breaking of the silicon-silicon bond in SiH(OH)₂-SiH₃ (a molecular model of silicon) by liquid water, in neat water with 3 additional explicit waters, direct route without adduct formation
functional: LC-ωPBE-D3(BJ)/SMD//B3LYP-D4
remark: this method missed its lab check; the change with temperature is unreliable
base-10 logarithm of the per-bond Eyring rate (s⁻¹) in neat water at 80 °C: -4.8
base-10 logarithm of the per-bond Eyring rate (s⁻¹) in neat water at 160 °C: -3.2

the aqueous cleavage of the Si-N bond of SiCl(OH)2-NHSiH3 (a cluster model of nitride with leftover Cl) by H3PO4, 3 further explicit waters, etchant at 1 mol/L, associative path
functional: ωB97M-V/C-PCM//B3LYP-D4
remark: this method missed its lab check; the change with temperature is unreliable; ωB97M-V's Si-N barriers are far below those from measured etch rates
log₁₀(k_TST/s⁻¹) per bond (80 °C, [etchant] = 1 M): 5.9
log₁₀(k_TST/s⁻¹) per bond (160 °C, [etchant] = 1 M): 5.1